Calculated properties

Formula & Symmetry & Method & Result \\
\hline
Mn2OCl2 & Fddd & r2SCAN+U & electron density-of-states effective mass 0.47 m0; effective density of states at the conduction band edge at 300 K 8.1e+18 per cm³; energy separation to the next conduction band of the same spin 0.68 eV; m$_h$* 0.98 m0; density of states effective mass of holes 1.0 m0; effective density of states in the valence band at 300 K 2.5e+19 per cm³ \\
BiSr$_4$SbBr$_2$ & P2/m & r2SCAN+rVV10 & electron density-of-states effective mass 0.28 m0; effective density of states at the conduction band edge at 300 K 3.7e+18 per cm³; energy separation between the two lowest conduction bands 0.07 eV; m$_h$* 1.2 m0; density of states effective mass of holes 1.5 m0; effective density of states in the valence band at 300 K 4.6e+19 per cm³ \\
tetragonal Rb3KS2 & #115 & r2SCAN+rVV10 & electron density-of-states effective mass 0.36 m0; effective density of states at the conduction band edge at 300 K 5.4e+18 per cm³; energy separation between the two lowest conduction bands 0.88 eV; m$_h$* 4.8 m0; density of states effective mass of holes 5.3 m0; effective density of states in the valence band at 300 K 3.1e+20 per cm³ \\
RhPdLi$_2$F$_8$ & Cmmm & r2SCAN & electron density-of-states effective mass 3.0 m0; effective density of states at the conduction band edge at 300 K 1.3e+20 per cm³; energy separation to the next conduction band of the same spin 1.83 eV; absolute energy difference between the majority- and minority-spin conduction band edges 0.42 eV; m$_h$* 16 m0; density of states effective mass of holes 13 m0 \\